Calculated properties

Crystal, Symmetry, Case, Theory, Remark, Result
α-Al2O3, R-3c, "Zn on Al's site next to interstitial Cu, charge +1, spin 1/2, about C1 symmetry, nucleus: O with 3 Al at 1.86 to 2.07 Å, 1 Cu at 1.95 Å and 1 Zn at 2.13 Å, 1.95 Å from the atom with the most spin", r²SCAN on HSE06 geometries, in a test radical the isotropic part was over 25% off the all-electron value, isotropic ¹⁷O hyperfine coupling a -40.5 MHz; axial ¹⁷O hyperfine coupling b (A∥ = a + 2b) -18.4 MHz
baddeleyite-type HfO2, -, "complex formed by Si substituting for Hf and Si substituting for Hf, charge -1, spin 1/2, about C1 symmetry, nucleus: O with 3 Hf at 2.11 to 2.21 Å, 2.59 Å from the atom with the most spin", hybrid DFT (HSE06), this charge is never the stable one, isotropic ¹⁷O hyperfine coupling a -40.1 MHz; axial ¹⁷O hyperfine coupling b (A∥ = a + 2b) -6.87 MHz; quadrupole coupling eQVzz/h of ¹⁷O 0.94 MHz; field-gradient asymmetry η 0.60; net spin on the atom (in its Voronoi cell) 0.060 electrons; net s spin on the atom (in its PAW sphere) 0.005 electrons
MgO, Fm-3m, "B on Mg's site next to a vacancy of O, charge +2, spin 1/2, about Cs symmetry, nucleus: O with 6 Mg at 2.05 to 2.12 Å, 2.1 Å from the atom with the most spin, mean of 2 alike", hybrid DFT (HSE06), -, isotropic ¹⁷O hyperfine coupling a -20.7 MHz; axial ¹⁷O hyperfine coupling b (A∥ = a + 2b) -3.58 MHz; quadrupole coupling eQVzz/h of ¹⁷O -0.44 MHz; field-gradient asymmetry η 0.68; net spin on the atom (in its Voronoi cell) 0.024 electrons; net s spin on the atom (in its PAW sphere) 0.002 electrons
m-ZrO2, -, "complex formed by F substituting for O and Nb substituting for Zr, charge +1, spin 1/2, on the O site with 3 Zr at a mean 2.09 Å, about C1 symmetry, nucleus: O with 1 Nb at 2.08 Å and 3 Zr at 2.19 to 2.29 Å, 2.08 Å from the atom with the most spin", DD-PBE0 on HSE06 geometries, -, isotropic ¹⁷O hyperfine coupling a 2.14 MHz; axial ¹⁷O hyperfine coupling b (A∥ = a + 2b) -4.08 MHz; quadrupole coupling eQVzz/h of ¹⁷O -1.67 MHz; net spin on the atom (in its Voronoi cell) 0.031 electrons
ordered Hf0.5Zr0.5O2, "Pc, No. 7", "complex formed by Sr substituting for Hf and Y substituting for Hf, polar orthorhombic phase, Hf and Zr in alternate (001) planes, charge 0, spin 1/2, about C1 symmetry, nucleus: O with 2 Zr at 2.07 to 2.08 Å, 1 Y at 2.25 Å and 1 Sr at 2.86 Å, 2.63 Å from the atom with the most spin", PBEsol on HSE06 geometries, "a lower, rearranged state exists", isotropic ¹⁷O hyperfine coupling a -9.18 MHz; axial ¹⁷O hyperfine coupling b (A∥ = a + 2b) -12.2 MHz; quadrupole coupling eQVzz/h of ¹⁷O 1.18 MHz; net spin on the atom (in its Voronoi cell) 0.078 electrons
β-Ga2O3, "C2/m, No. 12", "complex formed by In substituting for Ga and Mg substituting for Ga, charge 0, spin 1/2, on the Ga site with 6 O at a mean 2.00 Å and the Ga site with 6 O at a mean 2.00 Å, about C1 symmetry, nucleus: O with 3 Ga at 1.84 to 1.96 Å, 3.05 Å from the atom with the most spin", hybrid DFT (HSE06), -, isotropic ¹⁷O hyperfine coupling a -3.72 MHz; axial ¹⁷O hyperfine coupling b (A∥ = a + 2b) -3.78 MHz; quadrupole coupling eQVzz/h of ¹⁷O 4.75 MHz; field-gradient asymmetry η 0.46; net spin on the atom (in its Voronoi cell) 0.019 electrons; net s spin on the atom (in its PAW sphere) 0.001 electrons
α-quartz SiO2, P3221, "S on O's site next to a vacancy of O, charge +1, spin 1/2, about C1 symmetry, nucleus: O with 2 Si at 1.61 to 1.63 Å, 1.63 Å from the atom with the most spin", PBEsol on HSE06 geometries, this charge is never the stable one, isotropic ¹⁷O hyperfine coupling a -33.9 MHz; axial ¹⁷O hyperfine coupling b (A∥ = a + 2b) -11.6 MHz; quadrupole coupling eQVzz/h of ¹⁷O -4.54 MHz; net spin on the atom (in its Voronoi cell) 0.070 electrons
tetragonal SrTiO3, "I4/mcm, No. 140", "Rh substituting for Ti, charge 0, spin 1/2, about C1 symmetry, nucleus: O with 1 Rh at 1.93 Å, 1 Ti at 2.02 Å and 3 Sr at 2.65 to 2.75 Å, 1.93 Å from the atom with the most spin", PBEsol on HSE06 geometries, some of the distortion may be the host's own, isotropic ¹⁷O hyperfine coupling a -3.63 MHz; axial ¹⁷O hyperfine coupling b (A∥ = a + 2b) -17.8 MHz; quadrupole coupling eQVzz/h of ¹⁷O -4.89 MHz; net spin on the atom (in its Voronoi cell) 0.119 electrons